First-principles data

Rb2PrGdO4 (space group P-3m1) was studied in r2SCAN meta-GGA, where its mean electron effective mass equals 0.82 m_e.
Within r2SCAN meta-GGA, NpCeNa₂S₄ (space group P2/m) is found to have a mean electron effective mass of 1.20 m_e.
Within r2SCAN+U, ScMnF₅ (space group C2/c) is found to have a mean electron effective mass of 4.10 m_e.
Pt₃Rb₂Te₄ (space group Fmmm) was studied in r2SCAN+rVV10, where its mean electron effective mass equals 0.50 m_e.
Within r2SCAN+U, BaFe₂P₂O₈ (space group P1) is found to have a mean electron effective mass of 14.00 m_e.
Within r2SCAN meta-GGA, ZnP4O11 (space group P21/c) is found to have a mean electron effective mass of 0.53 m_e.
Within r2SCAN meta-GGA, Cs₂SnP₂O₈ (space group P3̄) is found to have a mean electron effective mass of 0.61 m_e.
PuLi₂Rb₂Se₄ (space group C2/m) was studied in r2SCAN+rVV10, where its mean electron effective mass equals 6.60 m_e.